DFT results

formula & space group & system & method & remark & result \\
\hline
W-Mo compound W₅Mo₃ & Pmm2 & neutral vacancy on the molybdenum sublattice (next to 6 Mo and 2 W), 32-atom supercell & HSE06 & - & electronic DOS in a window of about ±0.4 eV centered on the Fermi energy 0.406 states/eV per atom \\
Bi₂SeTe₂ & P2₁/m & (010)-oriented surface, film thickness 8.7 Å & r2SCAN & doubtful: the cells may differ in a second way, such as a distortion that only some of them made, so their differences needn't come from the stated change & ionization energy 5.55 eV \\
AsHLi₂Sr & Cmcm & - & PBEsol & without LO-TO splitting & top zone-centre optical mode 1053 cm-1 \\
Pd-Ag-Sn compound PdAgSn₂ & - & (11-20) film, around 10 angstroms thick, outermost tin swapped out for gallium & BEEF-vdW & - & electronic DOS in a window of about ±0.2 eV centered on the Fermi energy 0.480 states/eV per atom \\
molybdenum ruthenium silicide MoRu₃Si₂ & P4/mmm & - & GAM & - & electronic DOS in a window of about ±0.4 eV centered on the Fermi energy 0.475 states/eV per atom \\
Ga-Al compound Ga₇Al₃ & C2/m & (100)-oriented surface, film thickness 7.4 Å & MACE-MPA-0 (machine-learned potential) & - & γ_surf 0.63 J/m2 \\
cesium manganese chloride CsMnCl₃ & Pm-3m & neutral vacancy on the chlorine sublattice, 40-atom supercell & revPBE0 & - & calculated max. energy gap near E_F 4.031 eV; total magnetic moment per cell 1 μ_B; largest single-site spin moment (m_max) 4.582 μ_B \\
nickel oxide NiO & R-3m & sulfur-for-oxygen substitution, 1 of 14 replaced & BEEF-vdW & - & total magnetic moment per cell 0.000 μ_B; largest single-site spin moment (m_max) 1.342 μ_B \\
AsSU & I4/mmm & neutral vacancy on the arsenic sublattice, 30-atom supercell & PBEsol & doubtful & total magnetic moment per cell 20.79 μ_B \\
Ge₂SeTe & Cm & (010)-oriented surface, film thickness 10.1 Å & PBEsol & - & ionization energy 4.73 eV \\
Pt-Sn-Pb compound Pt₆SnPb & P4/mmm & - & PET-OMAD-S (machine-learned potential) & - & mixing enthalpy with respect to Pm-3m Pt₃Sn and Pm-3m Pt₃Pb 0.410 meV/atom \\
Cs₂Ge₂Hg₃S₈ & P-1 & neutral vacancy on the germanium sublattice, 30-atom supercell & LDA & - & calculated max. energy gap near E_F 1.468 eV; calculated HOMO-LUMO energy gap ΔE_HL 1.468 eV \\
CrB-type ScSi & - & hafnium-for-scandium substitution, 1 of 14 replaced & r2SCAN & - & electronic DOS in a window of about ±0.4 eV centered on the Fermi energy 0.476 states/eV per atom \\
Mg-Y-Rh compound MgYRh & Pnma & silver-for-magnesium substitution, 1 of 8 replaced & r2SCAN & - & unit-cell parameter a 7.038 Å; cell length b 4.082 Å; length of lattice vector c 8.530 Å; doped-site bond distance d_avg, averaged over the 12 nearest neighbours 3.059 Å; volume change per atom -0.664 % \\
Al₂As₃Ga₃Sb₂ & Cm & silicon-for-arsenic substitution (next to 1 Al and 3 Ga), 1 of 9 replaced & r2SCAN & - & unit-cell parameter a 13.77 Å; cell length b 4.129 Å; length of lattice vector c 10.14 Å; doped-site bond distance d_avg, averaged over the 4 nearest neighbours 2.421 Å; volume change per atom -0.214 % \\
V-Rh-Pt compound VRh₂Pt & Ama2 & (100)-oriented surface, film thickness 6.5 Å & HISS & doubtful: it includes the strain energy of another functional's geometry & γ_surf 2.36 J/m2 \\
AgCuZnSiTe4 & I-4 & - & sX-LDA & - & calculated max. energy gap near E_F 0.754 eV; calculated HOMO-LUMO energy gap ΔE_HL 0.754 eV \\
Cr-Al compound CrAl & P4/nmm & (100)-oriented surface, film thickness 11.9 Å & HSE06 & - & electronic DOS in a window of about ±0.2 eV centered on the Fermi energy 0.411 states/eV per atom \\
Al₃As₇Ga₅Sb & Pm & - & PBEsol & - & formation enthalpy -0.30 eV per atom \\
Ta6Ru7 & R-3m & (10-11) surface, 13.1 Å film & PET-MAD-S 1.6 (machine-learned potential) & - & γ_surf 2.91 J/m2 \\
nickel oxide Ni₅O₈ & C2/m & (100)-oriented surface, film thickness 13.5 Å & vdW-DF2 & not the ground state & largest single-site spin moment (m_max) 1.405 μ_B \\
Ag-In compound Ag₇In & Fm-3m & cadmium-for-indium substitution, 1 of 4 replaced & PBEsol & - & electronic DOS in a window of about ±0.4 eV centered on the Fermi energy 0.255 states/eV per atom \\
barium cobalt oxide BaCoO₃ & Cmcm & (100)-oriented surface, film thickness 11.4 Å & HSEsol & - & calculated energy band gap 1.84 eV \\
strontium copper manganese telluride SrCuMnTe₃ & P2₁/m & - & PBEsol & - & electronic DOS in a window of about ±0.4 eV centered on the Fermi energy 0.449 states/eV per atom; spin polarization near E_F 63.54 %; arithmetic mean of the Voigt and Reuss shear moduli 13.18 GPa; aggregate Young's modulus Y (VRH) 35.36 GPa; largest single-site spin moment (m_max) 3.857 μ_B; Poisson's ratio (Hill) 0.341 \\